Calculations on Pt7PdGeSi7 (space group Pm) with DFT-PBEsol yield a density of states within about 0.4 eV of the Fermi energy of 0.255 states/eV per atom.

Calculations on Ga replacing Ge (Ga_Ge) in trigonal ordered Ge0.5SiSn0.5C (space group P3m1) (11.1% Ga substitution) with DFT (LDA) yield a density of states within about 0.4 eV of the Fermi energy of 0.123 states/eV per atom.

Calculations on a sheet of HfSnSe4 with DFT-PBEsol yield a density of states within about 0.4 eV of the Fermi energy of 0.213 states/eV per atom.

With MS2, we obtain for Si4CGe3 (space group R3m) a density of states within about 0.4 eV of the Fermi energy of 0.061 states/eV per atom.

With DFT-PBEsol, we obtain for Co substituting for Ni in rammelsbergite (NiAs2) (space group Pnnm) (1 in 8) a density of states within about 0.4 eV of the Fermi energy of 0.356 states/eV per atom.

With DFT-PBEsol, we obtain for a neutral Ti vacancy (V_Ti) (site 3 of 4) in monoclinic Ti3CN2 (space group C2/m) (36-atom host supercell) a density of states within about 0.4 eV of the Fermi energy of 0.286 states/eV per atom.

Calculations on Hf replacing Nb (Hf_Nb) in tetragonal ordered Ta0.5Nb0.5C (space group P4/mmm) (1 of 8 replaced) with WC yield a density of states within about 0.4 eV of the Fermi energy of 0.343 states/eV per atom.

With DFT (r2SCAN), we obtain for Bi replacing Zr (Bi_Zr) in trigonal ZrTi2N3 (space group P-3m1) (1 of 4 replaced) a density of states within about 0.4 eV of the Fermi energy of 0.367 states/eV per atom.